Calculated properties

According to r2SCAN ΔSCF on r2SCAN+rVV10 geometries, an N atom (in C2H6N; bonded to 2 C, and to 2 Cu of the surface) of reacted Sn(NMe2)4 (split into C6H18N3Sn (on Cu) and C2H6N (on Cu)) on bare Cu(111) (coverage 0.67 per nm²) (remark: not checked against measurements; other products may be lower) has a N 1s BE shift vs. N bonded to 2 C and Sn in Sn(NMe2)4(g) (WF of adsorbate-free surface added) of -0.92 eV, a N 1s core-level shift excluding final-state screening (vs. N coordinated to 2 C and one Sn in Sn(NMe2)4 gas, adsorbate-free substrate work function added) of 1.64 eV and a final-state (screening) part of the N 1s shift (relative to N bonded to 2 C and Sn in gaseous Sn(NMe2)4, after adding the adsorbate-free surface's work function) of -2.56 eV.
According to HSE06-D3(BJ)//r2SCAN+rVV10, the reaction O-Si(OEt)3* + N2H4 → O-Si(OEt)2(NHNH2)* + EtOH (co-reactant's ligand exchange; following O-H* + Si(OEt)4 → O-Si(OEt)3* + EtOH; the grafted Si is bonded to one O of the surface) on hydroxylated α-cristobalite SiO₂(101) (single silanols, 4.9 OH/nm²) (periodic cell with a 1.63 nm² cross section) (remark: r2SCAN+rVV10 missed its lab check on barriers; a higher saddle may lie on the way) has a forward barrier from the adsorbed state of 1.44 eV, a transition-state energy relative to the separated reactants of 0.57 eV, a reverse energy barrier from the product state before desorption of 0.63 eV and an overall activation energy (maximum energy increase from any state to any later state, including desorption) of 1.44 eV.
According to r2SCAN on HSE06 geometries, an Ir_In center in c-In₂O₃ (charge +2, spin 1, on the In site with 6 O at a mean 2.18 Å, about Ci symmetry, nucleus: In with 6 O at 2.10 to 2.37 Å, 3.37 Å from the atom with the most spin, mean of 2 alike) has a ¹¹⁵In nuclear quadrupole coupling constant of -160 MHz and a spin-up minus spin-down electron count in the atom's Voronoi cell of 0.011 electrons.
According to r2SCAN molecular dynamics, one impact of a neutral 15 eV Ar atom on Mo(110), with half a layer of O in threefold hollows (2×1) (incident along the normal, aimed at a point 0.1 Å from the highest Mo atom, on a line that passes 1.77 Å from O 1.1 Å above the top and 1.78 Å from O 1.1 Å above the top, slab at 0 K, depths below the host's highest atom, negative above it) (remark: one trajectory, not a mean) has a projectile depth at 1.3 fs of -4.21 Å, a projectile depth at 8.9 fs of -3.56 Å, a projectile depth at 16.6 fs of -2.91 Å, a projectile depth at 24.7 fs of -2.26 Å, a projectile depth at 36.3 fs of -1.63 Å and a projectile depth at 51.4 fs of -1.91 Å.
At the r2SCAN level, antipolar orthorhombic (Pbca) ZrO2 with Sc on 9.38% of the cation sites and V on 9.38% of the cation sites (stress-free, one quasi-random Zr26Sc3V3O64 cell) (remark: not checked against measurements) shows an energy relative to the polar orthorhombic Pca2_1 phase of 29.4 meV per formula unit.
At the r2SCAN level, a Si_Ge center in quartz-type GeO₂ (charge 0, C2 symmetry, local vibrational mode: the 8th highest of 10, in a phonon gap) (remark: its lab check passed, but had no case like this) shows a mode frequency (harmonic) of 397 cm^-1 and a harmonic vibrational frequency with silicon-30 substituted for the defect's silicon-28 atom of 395 cm^-1.
At the RPBE//r2SCAN+rVV10 level, the reaction Si-H* + Ni(iPr-amd)2 → Si-Ni(iPr-amd)* + HiPr-amd (ligand exchange on a hydrogen-ended surface; iPr-amd = N,N'-diisopropylacetamidinato) on 2×1-reconstructed Si(100) with each dimer atom terminated by one H (1.18 nm² slab cell) (remark: not checked against measurements) shows an adsorption energy before reaction, E(adsorbed) − E(separated) of 0.77 eV, a ΔE_rxn from the separated reactants to the separated products of -0.15 eV, an energy of reaction from isolated reactants to isolated products, at the best site identified of -0.47 eV, an energy of the adsorbed products relative to the separated reactants, before desorption of 1.59 eV and an E_des of the gaseous product of -1.74 eV.
According to TASK on r2SCAN geometries, 4H-SiC:Al (P63mc, 0.781% of C sites, [Al] = 3.8×10²⁰ cm⁻³) (periodic supercell, dopant charge state q = 0, k site next to 4 Si, undoped r2SCAN cell parameters, site point group 3m, SOC not included) (remark: not checked against measurements; another form is close in energy, and other methods may prefer it) has a net magnetisation per impurity atom of 1 μB, an Al local moment of 0.14 μB and a magnetic moment on the nearest neighbors of Al of 0.20 μB.
At the rev-vdW-DF2 level, the band of the O-C stretch of CH2 bonded to C and O (mixed with the C-C stretch of CH3 bonded to C; 2 modes per cell) at the reacting site after the step O-H* + Si(OEt)4 → O-Si(OEt)3* + EtOH on amorphous InGaZnO4 with 6.9 OH per nm² (1.2 nm² cell) (remark: such values missed their lab check in r2SCAN+rVV10; one small patch, and a learned potential made the glass; the product may have lower forms) shows a harmonic vibrational frequency (intensity-weighted average) of 1036 cm^-1.
At the r2SCAN level, an O atom (bonded to 3 Ga; 3.60 Å from the defect) at an O vacancy holding one H (charge +1; as H on metal; the missing O was bonded to 1 In and 2 Ga; nearest metals Ga at 1.7 Å, Ga at 1.8 Å, In at 2.6 Å, Ga at 3.3 Å and In at 3.7 Å) in amorphous In-Ga mixed oxide with a molar In-to-Ga ratio of 1:5 (remark: not checked against measurements; a learned potential made the glass; without the cell's charged background, about 0.2 eV higher per unit of positive charge; with the core hole its sign may differ) shows an O 1s XPS binding energy shift (initial-state approximation) referenced to the mean of all O sites in the defect-free film of -0.10 eV and an O 1s binding energy shift in the initial-state approximation, relative to the same atom without the defect of 0.03 eV.
According to transition-state theory with Eckart tunneling on ωB97M-V//ωB97X-D3(BJ), the gas-phase ligand exchange Co(Me-amd)2 + Al(CH3)3 → Co(Me-amd)(CH3) + Al(Me-amd)(CH3)2 (Me-amd: N,N'-dimethylacetamidinate) (remark: not checked against measurements; in ωB97M-V at 300 °C it's limited by collisions, so only an upper bound; overstated, as the saddle lies below the reactants) has a log10(k∞/k_coll) at 100 °C of 0.0, a log10(k∞/k_coll) at 200 °C of 0.0, a log10(k∞/k_coll) at 300 °C of -0.2 and a log10(k∞/k_coll) at 400 °C of -0.8.
At the PBEsol ΔSCF on r2SCAN+rVV10 geometries level, a Si atom (bonded to 2 Si and 2 Ti of the surface) of reacted SiCl2 (split into Si (on Si and Ti) and 2 × Cl (on Ti)) on bare C54-TiSi2(001) (coverage 0.64 per nm²) (remark: its lab check passed, but had no case like this; the thin slab distorts; the surface is metastable, as it has a lower form; other products may be lower) shows a Si 2p3/2 binding energy (referenced to the Fermi level, calibrated to one measured line) of 98.52 eV and a Si 2p3/2 chemical shift referenced to the substrate's own Si 2p3/2 line of -0.63 eV.
At the PBEsol ΔSCF on r2SCAN geometries level, a B_Be-B_Be pair in bromellite (BeO) (charge -2, atom: B with 2 O at 1.44 to 1.60 Å, 1 B at 1.53 Å and 1 Be at 2.09 Å, part of the defect) (remark: such values missed their lab check, which had only other elements) shows a B 1s XPS chemical shift vs. B on the Be site (q = +1) of -5.84 eV.
According to HSE06, a W_Al center in w-AlN (charge -1, spin 2, about Cs symmetry, nucleus: Al with 4 N at 1.85 to 1.91 Å, 3.07 Å from the atom with the most spin) (remark: sensitive to the k-mesh; the isotropic part lacks core polarization) has a ²⁷Al Fermi contact coupling A_iso of 8.13 MHz and a ²⁷Al anisotropic hyperfine constant b (A∥ = a + 2b) of 0.79 MHz.
According to r2SCAN, Cl trapped at a vacancy of Si in ZrSi2 (space group Cmcm) (the lowest of the inequivalent Si sites, Cl next to 10 Si and 4 Zr, including the vacancy's formation, Cl taken from Cl2 gas, removed Si referred to the pure element) (remark: not checked against measurements) has a heat of solution without zero-point correction of 1.05 eV and a ZPE-corrected solution energy of 1.07 eV.
At the r2SCAN+rVV10//rev-vdW-DF2 level, the reaction (CH3)3CNH2* → (CH3)3CNH* + H* on Al-terminated Al3Ta(110) precovered with 17.2 Al per nm² (1.4 nm² cell) (remark: not checked against measurements) shows an energy change of the surface reaction, each species adsorbed on its own of -0.61 eV.